| Compound | Space group | Theory | Remark | ΔHf [eV per atom] |
|---|---|---|---|---|
| AlRhH6 | #166 | HSE06 | doubtful: it includes the strain energy of another functional's geometry | 0.22 |
| MoCo5 | Cmmm | BLYP | doubtful: it includes the strain energy of another functional's geometry | 0.11 |
| NbBTe | #166 | SCAN+rVV10 | - | -0.60 |
| Ga7AlSb8 | R3m | PBEsol | - | -0.12 |
| TiWPtCu | #47 | r2SCAN+rVV10 | - | -0.22 |
| Pb4Cd2Se5Te | P-3m1 | BEEF-vdW | - | -0.53 |
| CdTi2C | R3m | r2SCAN+SOC | - | -0.65 |
| PtCuPS2 | Cmc21 | HSE06 | doubtful: it includes the strain energy of another functional's geometry | -0.54 |
| La2Rh | #166 | RPA@r2SCAN | doubtful: it includes the strain energy of another functional's geometry | -0.40 |
| Ta3W3N4 | #99 | HSE06 | doubtful: it includes the strain energy of another functional's geometry | -0.69 |
| CuGaSn2O6 | R3 | PBEsol | - | -1.44 |
| BeHgZnS3 | #44 | PET-OMat-S (machine-learned potential) | - | -0.61 |
| TaPt | #123 | LDA | - | -0.67 |
| NbRhSi | #216 | PBEsol | - | -0.67 |
| Rb2SnAs2 | #72 | PBEsol | - | -0.40 |
| BaZnIn | #12 | r2SCAN+SOC | - | -0.41 |
| Hg5S2Te3 | #44 | PBEsol+D3(BJ) | doubtful: it includes the strain energy of another functional's geometry | -0.12 |
| inverse Heusler Mn2NiGa | #216 | HSE06 | - | -0.22 |
| SrZnPd2Ga | #119 | PET-OMAD-S (machine-learned potential) | - | -0.59 |
| PdPtGe2S4Se2 | #8 | r²SCAN | doubtful: it includes the strain energy of another functional's geometry | -0.43 |
| Ag3Pt4Zn | #139 | optPBE-vdW | - | -0.10 |
| Na2PbBr4 | #65 | PET-OMAD-S (machine-learned potential) | - | -1.38 |
| ScPtNiZn | #119 | PBEsol | - | -0.71 |
| CrMoAu10 | #12 | rev-vdW-DF2 | doubtful: it includes the strain energy of another functional's geometry | 0.14 |
| Ti3VW2Rh3Ga3 | Imm2 | MACE-MPA-0 (machine-learned potential) | not the ground state | -0.32 |
| Hf2S3Se | #6 | rVV10 | - | -1.59 |
| KYSeS | C2/m | TM | - | -1.89 |
| MgCd4SeTe4 | #160 | PBEsol | - | -0.50 |
| TiV3NiZn | #139 | PBEsol | - | -0.07 |
| BeAl2Te4 | #82 | PBEsol | - | -0.38 |
| RuCo5 | #189 | optB88-vdW | doubtful: it includes the strain energy of another functional's geometry | 0.10 |
| V3Ag | #65 | PET-OMAD-S (machine-learned potential) | - | 0.13 |